Simulation summary

formula, space group, method, volume per atom [Å^3/atom]
Sr2IrCdIn, Cm, MACE-MPA-0 (machine-learned potential), 29